harmonic transition-state theory on RPBE//rev-vdW-DF2 run on dissociation of adsorbed BHCl2 into adsorbed BHCl and Cl on Mo(110) finished: log10(k1/s⁻¹), forward step, T = 200 °C = 12.1, log10(k1/s⁻¹), forward step, T = 300 °C = 12.3, log10(k1/s⁻¹), forward step, T = 400 °C = 12.4, base-10 logarithm of the per-site reverse rate constant in s⁻¹ at 300 °C and unit coverages = 3.5, log10 of the reactive sticking coefficient at 300 °C = 0.0
harmonic transition-state theory on RPBE//rev-vdW-DF2 run on CHOH(a) → COH(a) + H(a) on CoSi(100)-Co/Si finished: log10(k1/s⁻¹), forward step, T = 200 °C = 5.9, log10(k1/s⁻¹), forward step, T = 300 °C = 7.2, log10(k1/s⁻¹), forward step, T = 400 °C = 8.1, base-10 logarithm of the per-site reverse rate constant in s⁻¹ at 300 °C and unit coverages = 10.2
harmonic transition-state theory on optB88-vdW//rev-vdW-DF2 run on surface reaction Al(N(CH3)2)F(ads) → AlF(ads) + N(CH3)2(ads) on aluminum-terminated Al3Ti(110) (remark: the same calculation in rev-vdW-DF2 missed its lab check on barriers) finished: log10(k1/s⁻¹), forward step, T = 200 °C = 3.5, log10(k1/s⁻¹), forward step, T = 300 °C = 5.2, log10(k1/s⁻¹), forward step, T = 400 °C = 6.4, base-10 logarithm of the per-site reverse rate constant in s⁻¹ at 300 °C and unit coverages = 8.6
harmonic transition-state theory on optB88-vdW//rev-vdW-DF2 run on reaction CHCHCHC(CH)CHC* + O* → CCHCHC(CH)CHC* + OH* on the Ru(0001) surface (remark: the same calculation in rev-vdW-DF2 missed its lab check on barriers) finished: log₁₀(k1/s⁻¹), forward step, per site with θ = 1 for each adsorbed reactant, T = 200 °C = -2.6, log₁₀(k1/s⁻¹), forward step, per site with θ = 1 for each adsorbed reactant, T = 300 °C = 0.2, log₁₀(k1/s⁻¹), forward step, per site with θ = 1 for each adsorbed reactant, T = 400 °C = 2.2, base-10 logarithm of the per-site reverse rate constant in s⁻¹ at 300 °C and unit coverages = 3.2
harmonic transition-state theory on optB88-vdW//rev-vdW-DF2 run on the reaction Ta(NH2)Cl4* → Ta(NH)Cl4* + H* on N-terminated ε-TaN(10-11) (remark: the same calculation in rev-vdW-DF2 missed its lab check on barriers; a bond is so stretched that an adsorbate may be little more than its pieces; a lower path, on which other bonds change too, may exist; the barrier may be far too high, as the path may not begin at the reactant's lowest pose) finished: log10(k1/s⁻¹), forward step, T = 200 °C = -0.5, log10(k1/s⁻¹), forward step, T = 300 °C = 2.0, log10(k1/s⁻¹), forward step, T = 400 °C = 3.7, base-10 logarithm of the per-site reverse rate constant in s⁻¹ at 300 °C and unit coverages = -10.2
harmonic transition-state theory on RPBE//rev-vdW-DF2 run on reaction C6H6* → cyclo[CCHCHCHCHCH]* + H* on Si-terminated C54-TiSi2(111) (remark: the reactant is unbound in this method, so this means little) finished: log10(k1/s⁻¹), forward step, T = 200 °C = 0.3, log10(k1/s⁻¹), forward step, T = 300 °C = 2.3, log10(k1/s⁻¹), forward step, T = 400 °C = 3.8
harmonic transition-state theory on optB88-vdW//rev-vdW-DF2 run on the reaction CH2OH* → CHOH* + H* on Ni/Si-terminated NiSi(111) (remark: the same calculation in rev-vdW-DF2 missed its lab check on barriers; the barrier may be too low, as DFT didn't follow the whole path) finished: log10(k1/s⁻¹), forward step, T = 200 °C = 1.0, log10(k1/s⁻¹), forward step, T = 300 °C = 3.2, log10(k1/s⁻¹), forward step, T = 400 °C = 4.8, base-10 logarithm of the per-site reverse rate constant in s⁻¹ at 300 °C and unit coverages = 3.5
harmonic transition-state theory on optB88-vdW//rev-vdW-DF2 run on surface reaction Nb(CH3)3Cl2* + Si* → Nb(CH3)3Cl* + SiCl* on the Si-terminated NbSi2(10-12) surface (remark: the same calculation in rev-vdW-DF2 missed its lab check on barriers; the saddle has no imaginary mode on a rigid slab) finished: log₁₀(k1/s⁻¹), forward step, per site with θ = 1 for each adsorbed reactant, T = 200 °C = 5.6, log₁₀(k1/s⁻¹), forward step, per site with θ = 1 for each adsorbed reactant, T = 300 °C = 6.8, log₁₀(k1/s⁻¹), forward step, per site with θ = 1 for each adsorbed reactant, T = 400 °C = 7.6, base-10 logarithm of the per-site reverse rate constant in s⁻¹ at 300 °C and unit coverages = 2.4
harmonic transition-state theory on r2SCAN+rVV10//rev-vdW-DF2 run on reaction Ti(CH3CH(CH3)O)* → Ti(CH3C(CH3)O)* + H* on N/Ti-terminated TiN(100) (remark: the same calculation in rev-vdW-DF2 missed its lab check on barriers; the barrier may be too low, as DFT didn't follow the whole path) finished: log10(k1/s⁻¹), forward step, T = 200 °C = 4.7, log10(k1/s⁻¹), forward step, T = 300 °C = 6.3, log10(k1/s⁻¹), forward step, T = 400 °C = 7.4, base-10 logarithm of the per-site reverse rate constant in s⁻¹ at 300 °C and unit coverages = 13.1
harmonic transition-state theory on r2SCAN+rVV10//rev-vdW-DF2 run on reaction Mo((CH3)3CN)2(N(CH3)2)* → Mo((CH3)3CN)(N(CH3)2)* + (CH3)3CN* on Si-terminated hexagonal MoSi2(10-11) (remark: the same calculation in rev-vdW-DF2 missed its lab check on barriers) finished: log10(k1/s⁻¹), forward step, T = 200 °C = 7.4, log10(k1/s⁻¹), forward step, T = 300 °C = 8.3, log10(k1/s⁻¹), forward step, T = 400 °C = 9.0, base-10 logarithm of the per-site reverse rate constant in s⁻¹ at 300 °C and unit coverages = 3.9
harmonic transition-state theory on RPBE//rev-vdW-DF2 run on the reaction Rh(cod)(Cp)* → Rh(cyclo[CCHCHCHCH])(cod)* + H* on Rh(211), cod: 1,5-cyclooctadiene (remark: the reactant is unbound in this method, so this means little) finished: log10(k1/s⁻¹), forward step, T = 200 °C = 9.6, log10(k1/s⁻¹), forward step, T = 300 °C = 10.3, log10(k1/s⁻¹), forward step, T = 400 °C = 10.8
harmonic transition-state theory on optB88-vdW//rev-vdW-DF2 run on the reaction SiClI2* → SiClI* + I* on Si-terminated IrSi(011) (axes b < a < c) (remark: the same calculation in rev-vdW-DF2 missed its lab check on barriers) finished: log10(k1/s⁻¹), forward step, T = 200 °C = 12.4, log10(k1/s⁻¹), forward step, T = 300 °C = 12.4, log10(k1/s⁻¹), forward step, T = 400 °C = 12.5, base-10 logarithm of the per-site reverse rate constant in s⁻¹ at 300 °C and unit coverages = 6.4